amorphous In-Zn-O with In:Zn = 2:1, O atom (neighbours Zn at 2.01 Å (which has 4 O), In at 2.03 Å (4 O), In at 2.17 Å (6 O), In at 2.23 Å (6 O); 3.92 Å from the defect) at an O vacancy (charge +2; the missing O was bonded to 3 In and 1 Zn; nearest metals In at 2.3 Å, Zn at 2.4 Å, In at 2.7 Å, In at 2.8 Å and In at 3.0 Å) by LAK with a full core hole on r2SCAN geometries (remark: such values missed their lab check; a learned potential made the glass; includes a lasting rearrangement of the glass) => O K-edge XANES onset shift (same atom, with defect minus without) 0.17 eV, O K-edge XANES centroid shift (same atom, with defect minus without) 0.02 eV
amorphous Ga-Zn-O with Ga:Zn = 1:5, O atom (neighbours Ga at 1.87 Å (which has 4 O), Zn at 1.91 Å (3 O), Zn at 2.07 Å (4 O), Zn at 2.10 Å (4 O); 2.84 Å from the defect) at an O vacancy (charge +2; the missing O was bonded to 4 Zn; nearest metals Zn at 1.9 Å, Zn at 2.4 Å, Zn at 2.7 Å, Zn at 2.8 Å and Ga at 3.1 Å) by r2SCAN with a full core hole (remark: such values missed their lab check; a learned potential made the glass; includes a lasting rearrangement of the glass) => O K-edge XANES onset shift (same atom, with defect minus without) -0.17 eV, O K-edge XANES centroid shift (same atom, with defect minus without) 0.29 eV
amorphous In-Ga-Zn oxide (In:Ga:Zn = 1:1:4), O atom (neighbours Ga at 1.90 Å (which has 4 O), Ga at 1.91 Å (4 O), Zn at 1.95 Å (4 O), Zn at 2.27 Å (4 O); 1.59 Å from the defect) at an O vacancy (charge +2; the missing O was bonded to 1 In, 1 Ga and 2 Zn; nearest metals Zn at 2.1 Å, Zn at 2.3 Å, Ga at 2.3 Å, In at 2.6 Å and Ga at 2.9 Å) by r2SCAN with a full core hole (remark: such values missed their lab check; a learned potential made the glass) => O K-edge XANES onset shift (same atom, with defect minus without) 0.50 eV, O K-edge XANES centroid shift (same atom, with defect minus without) -0.37 eV
amorphous In-Ga-Zn oxide (In:Ga:Zn = 2:3:1), O atom (neighbours Zn at 2.01 Å (which has 3 O), In at 2.12 Å (5 O), In at 2.15 Å (6 O), In at 2.30 Å (6 O); 2.71 Å from the defect) at an O vacancy (charge 0; the missing O was bonded to 2 In, 1 Ga and 1 Zn; nearest metals Zn at 1.6 Å, Ga at 1.7 Å, In at 2.4 Å, In at 2.6 Å and In at 3.5 Å) by r2SCAN with a full core hole (remark: such values missed their lab check; a learned potential made the glass) => O K-edge XANES onset shift (same atom, with defect minus without) 0.00 eV, O K-edge XANES centroid shift (same atom, with defect minus without) 0.00 eV
amorphous 3:2:1 indium-gallium-zinc oxide, O atom (neighbours In at 2.02 Å (which has 4 O), In at 2.07 Å (5 O), In at 2.19 Å (5 O); 2.58 Å from the defect) at an O vacancy (charge +2; the missing O was bonded to 4 In; nearest metals In at 2.3 Å, In at 2.5 Å, In at 2.6 Å, In at 2.9 Å and In at 3.2 Å) by LAK with a full core hole on r2SCAN geometries (remark: such values missed their lab check; a learned potential made the glass) => O K-edge XANES onset shift (same atom, with defect minus without) -0.82 eV, O K-edge XANES centroid shift (same atom, with defect minus without) -0.09 eV
a-InGaZnO4 (cooling rate 270 K/ps), O atom (neighbours In at 2.03 Å (which has 5 O), In at 2.04 Å (5 O), In at 2.36 Å (6 O); 3.99 Å from the defect) at an O vacancy (charge 0; the missing O was bonded to 1 In, 1 Ga and 2 Zn; nearest metals In at 1.6 Å, Zn at 1.8 Å, Ga at 2.3 Å, Zn at 2.8 Å and Ga at 3.4 Å) by r2SCAN with a full core hole (remark: such values missed their lab check; a learned potential made the glass) => O K-edge XANES onset shift (same atom, with defect minus without) -0.14 eV, O K-edge XANES centroid shift (same atom, with defect minus without) 0.13 eV
amorphous Ga-Zn-O with Ga:Zn = 1:1, O atom (of a hydroxyl; neighbours Zn at 1.95 Å (which has 4 O), Zn at 1.95 Å (4 O), Zn at 2.35 Å (4 O); H at 0.970 Å; 0.97 Å from the defect) at interstitial H (charge +1; as a hydroxyl; nearest metals Zn at 2.3 Å, Zn at 2.4 Å, Zn at 2.5 Å, Zn at 2.8 Å and Zn at 3.2 Å) by r2SCAN with half a core hole (remark: such values missed their lab check; a learned potential made the glass) => O K-edge XANES onset shift (same atom, with defect minus without) 2.56 eV, O K-edge XANES centroid shift (same atom, with defect minus without) 1.19 eV
amorphous 10:1:1 indium-gallium-zinc oxide, O atom (neighbours In at 2.16 Å (which has 6 O), In at 2.16 Å (6 O), In at 2.18 Å (6 O), In at 2.19 Å (5 O); 3.65 Å from the defect) at an O vacancy (charge +2; the missing O was bonded to 2 In and 1 Ga; nearest metals Ga at 2.1 Å, In at 2.4 Å, In at 2.4 Å, Zn at 2.9 Å and In at 3.5 Å) by r2SCAN with a full core hole (remark: such values missed their lab check; a learned potential made the glass) => O K-edge XANES onset shift (same atom, with defect minus without) -0.20 eV, O K-edge XANES centroid shift (same atom, with defect minus without) -0.06 eV
In2O3 with an amorphous structure, O atom (neighbours In at 2.11 Å (which has 6 O), In at 2.13 Å (6 O), In at 2.20 Å (5 O), In at 2.35 Å (6 O); 2.3 Å from the defect) at an O vacancy (charge +2; the missing O was bonded to 4 In; nearest metals In at 2.1 Å, In at 2.3 Å, In at 2.6 Å, In at 2.7 Å and In at 3.3 Å) by r2SCAN with a full core hole (remark: such values missed their lab check; a learned potential made the glass) => O K-edge XANES onset shift (same atom, with defect minus without) 0.02 eV, O K-edge XANES centroid shift (same atom, with defect minus without) 0.19 eV
amorphous In-Ga oxide (In:Ga = 2:1), O atom (neighbours Ga at 1.86 Å (which has 4 O), In at 2.11 Å (5 O), In at 2.11 Å (6 O); 2.78 Å from the defect) at an O vacancy (charge +2; the missing O was bonded to 3 In and 1 Ga; nearest metals In at 2.4 Å, Ga at 2.5 Å, In at 2.5 Å, In at 2.6 Å and Ga at 3.3 Å) by LAK with a full core hole on r2SCAN geometries (remark: such values missed their lab check; a learned potential made the glass; includes a lasting rearrangement of the glass) => O K-edge XANES onset shift (same atom, with defect minus without) -0.21 eV, O K-edge XANES centroid shift (same atom, with defect minus without) 0.07 eV
amorphous 2:1:1 indium-gallium-zinc oxide, O atom (neighbours In at 2.08 Å (which has 5 O), In at 2.10 Å (4 O), In at 2.27 Å (4 O), In at 2.30 Å (5 O); 2.69 Å from the defect) at an O vacancy (charge 0; the missing O was bonded to 3 In and 1 Zn; nearest metals Zn at 1.5 Å, In at 2.1 Å, In at 2.1 Å, In at 2.6 Å and In at 3.5 Å) by LAK with a full core hole on r2SCAN geometries (remark: such values missed their lab check; a learned potential made the glass; it may ionize in a larger cell) => O K-edge XANES onset shift (same atom, with defect minus without) -0.23 eV, O K-edge XANES centroid shift (same atom, with defect minus without) -0.13 eV
amorphous 4:2:3 indium-gallium-zinc oxide, O atom (of a hydroxyl; neighbours In at 2.13 Å (which has 5 O), Zn at 2.16 Å (4 O), In at 2.22 Å (5 O); H at 0.976 Å; 0.98 Å from the defect) at interstitial H (charge +1; as a hydroxyl; nearest metals In at 2.6 Å, In at 2.7 Å, Zn at 2.9 Å, In at 3.2 Å and In at 3.3 Å) by LAK with a full core hole on r2SCAN geometries (remark: such values missed their lab check; a learned potential made the glass) => O K-edge XANES onset shift (same atom, with defect minus without) 2.60 eV, O K-edge XANES centroid shift (same atom, with defect minus without) 0.97 eV